hydrogen-free silicon oxycarbide glass with 9 atomic percent carbon (simulated as Si₄₂C₁₀O₆₄), one HF molecule, lowest-energy solute site in one amorphous cell, centred 2.59 Å from the nearest atom of the solute-free host, minimum solute–host separation r(H–O) = 1.68 Å; r2SCAN on r2SCAN+rVV10 geometries (remark: not checked against measurements; the glass is a bond-switching model; for the intact gas, which may also react with the glass); solution energy (relative to the free gas, negative if bound): -0.41 eV
one extra Mo atom in phosphosilicate glass whose P:Si atomic ratio is 1:8, charge state q = +2, electron chemical potential at midgap, average over the cells' most stable sites; r2SCAN+rVV10 on r2SCAN geometries (remark: not checked against measurements; the glass is a bond-switching model); solution energy relative to bulk Mo: 4.14 eV; E_sol vs. isolated Mo atom: -1.85 eV
amorphous SiOCN containing 11 atomic percent hydrogen (modeled as Si₄₀O₄₀N₁₈C₁₀H₁₄), one CO molecule, lowest-energy solute site in one amorphous cell, centred 2.73 Å from the nearest atom of the solute-free host, minimum solute–host separation r(O–H) = 2.47 Å; r2SCAN on r2SCAN+rVV10 geometries (remark: not checked against measurements; the glass is a bond-switching model; for the intact gas, which may also react with the glass); solution energy (relative to the free gas, negative if bound): -0.14 eV
Al3 Nb1 (space group No. 139), one F atom captured by the Al monovacancy, most stable of the nonequivalent Al vacancy sites, F with 1 Al and 2 Nb neighbors, including vacancy formation, F uptake from HF with H₂ evolution, Al chemical potential set by pure Al; PBEsol on rescaled r2SCAN geometries (remark: not checked against measurements); solution energy without ZPE correction: 3.06 eV; dissolution energy with r2SCAN zero-point correction: 3.00 eV
non-crystalline SiO₂, one N2 molecule, lowest-energy solute site in one amorphous cell, centred 3.22 Å from the nearest atom of the solute-free host, minimum solute–host separation r(N–O) = 3.15 Å; rev-vdW-DF2 on r2SCAN+rVV10 geometries (remark: not checked against measurements; a learned potential made the glass); solution energy (relative to the free gas, negative if bound): -0.28 eV
Ir1 O2 (space group No. 136), one F atom captured by the O monovacancy, F adjacent to 3 Ir and 1 O, including the cost of creating the vacancy, HF as F source with H₂ as by-product, elemental reservoir for the removed O; r2SCAN+rVV10 on rescaled r2SCAN geometries (remark: not checked against measurements); solution energy without ZPE correction: 2.92 eV; dissolution energy with r2SCAN zero-point correction: 2.88 eV
interstitial Na in amorphous Ti₄₂C₁₇N₄₁, relaxed from the largest voids, site-averaged; DFT-r2SCAN (remark: not checked against measurements; a learned potential made the glass); solution energy relative to bulk Na: -0.23 eV
Si2 Ta1 (space group No. 180), titanium-on-tantalum substitution (TiTa), chemical potentials bounded by the elemental phases or spontaneous vacancy formation, competing compounds not considered; DFT-r2SCAN (remark: not checked against measurements); dissolution energy of Ti from bulk Ti (Ta-rich): -0.36 eV; dissolution energy of Ti from bulk Ti (Si-rich): -1.74 eV